DFT results

TiPd8Zn2 in Immm, #71 was studied in r2SCAN, where its resistivity times mean free path along worst axis equals 22.7 ×10⁻¹⁶ Ω m².
Within r2SCAN+rVV10, NdH2I in R-3m, #166 is found to have a hole mass (in the ab plane) of 0.27 m_e and a hole mass (along c) of 9.3 m_e.